Task: estimate the PBEsol result for interstitial Cl in wurtzite GaN in P63mc (charge +1).
Answer: distance from Cl to Ga (the 2nd nearest Ga) 2.33 Å and stretching force constant between Cl and Ga (the 2nd nearest Ga) 6.5 eV/Å²